Crystal & Functional & Remark & Activation barrier relative to the adsorbed reactant [eV] \\
\hline
the reaction CH3C(CH2)C(CH2)(CH3)O* → CH3C(CH)C(CH2)(CH3)O* + H* on Ru(0001) & optB88-vdW//rev-vdW-DF2 & the same calculation in rev-vdW-DF2 missed its lab check & 0.47 \\
CH3CCHC(CH)O* dissociation to CH3CCHC(C)O* + H* at the (321) surface of molybdenum & optB88-vdW//rev-vdW-DF2 & the same calculation in rev-vdW-DF2 missed its lab check & 0.37 \\